## alpha-yttrium
DFT (LDA) results
electronic density of states near the Fermi level (within about 0.2 eV): 1.997 states/eV per atom
Fermi velocity averaged over the Fermi surface: 2.619 10⁵ m/s